Calculated properties

crystal; symmetry; system; functional; atomic volume [Å^3/atom]
elemental nitrogen; C222₁; at 1 GPa; HSE06+D3; 18